Simulation summary

Formula, Space group, Theory, Calculated band gap [eV]
CaTeF6, Fm-3m, r²SCAN+rVV10, 4.85